Simulation summary

formula  symmetry  system  theory  remark  substitution energy [eV]
Al5 Rh2  P6$_3$/mmc  Al-site Zn (next to 8 Al and 4 Rh), 1 in 20  HSE  doubtful: it includes the strain energy of another functional's geometry  0.6
Zn3S2Se  P63mc  Cd substituting for Zn (next to 3 S and 1 Se), 1 in 24  HSE  -  0.4
3R-AgGaO$_2$  -  Ga-site Au, 1 in 7  GGA-PBEsol  -  6.1
Ba1 S4 Sn3  Pm  Sn-site In (site 3 of 3), 1 in 12  MACE-MPA-0 (machine-learned potential)  -  0.3
antiperovskite Ca3SnO  Pm-3m  S substituting for Sn, 1 in 7  LAK  doubtful: it includes the strain energy of another functional's geometry  0.1
Cu7 La1 O12  Im-3  Cu-site Pt (6-fold site), 1 in 14  r²SCAN  -  -0.5
MnSn2  I4/mcm  Y substituting for Sn, 1 in 16  r²SCAN  doubtful  -1.5
TiCu2Ga  Fm-3m  Pt substituting for Cu, 1 in 16  MACE-MPA-0 (machine-learned potential)  -  -1.2